DFT-PBEsol run on MgCdHgS3 [No. 8] finished: bulk modulus B = 59 GPa
PET-OMAD-S (machine-learned potential) run on MgScGaO4 [No. 74] finished: bulk modulus B = 169 GPa
PET-MAD-S 1.6 (machine-learned potential) run on Ta2Cu [No. 11] finished: bulk modulus B = 165 GPa
DFT-HSE06 run on BeCdGe2P4 [No. 82] finished: bulk modulus B = 83 GPa
SevenNet-l3i5 (machine-learned potential) run on KNaMg2Ge4O10F2 [C2/m] finished: bulk modulus B = 42 GPa
PET-MAD-S 1.6 (machine-learned potential) run on ordered Mg0.25Cd0.25Zn0.5 [No. 139] finished: bulk modulus B = 61 GPa
SevenNet-0 (machine-learned potential) run on ordered Zn0.5Cd0.5HOF [No. 6] finished: bulk modulus B = 80 GPa
DFT-PBEsol run on ordered ZnS0.4Se0.4Te0.2 [No. 160] finished: bulk modulus B = 65 GPa
PET-OMAD-S (machine-learned potential) run on Mg3Ga [No. 221] finished: bulk modulus B = 40 GPa
PET-MAD-S 1.6+D3(BJ) (machine-learned potential) run on Zn2CdAl3Bi3Te3 [No. 8] finished: bulk modulus B = 44 GPa
PET-MAD-S 1.6+D3(BJ) (machine-learned potential) run on KAgCdSe2 [P2/c] finished: bulk modulus B = 21 GPa
DFT-HSE06 run on BaAg2Sn3 [P6/mmm] finished: bulk modulus B = 51 GPa
DFT-PBEsol run on hcp Sc finished: bulk modulus B = 57 GPa; vs expt.: bulk modulus = 56.6 GPa (α, close-packed hexagonal, 300 K)
PET-OMat-S (machine-learned potential) run on Na2ZnSnSTe3 [No. 8] finished: bulk modulus B = 25 GPa
DFT-PBEsol run on wolframite-type GaTaO4 [P2/c] finished: bulk modulus B = 212 GPa
PET-OMat-S+D3(BJ) (machine-learned potential) run on ordered Al0.25Ga0.75Se0.5S0.5 [No. 6] finished: bulk modulus B = 32 GPa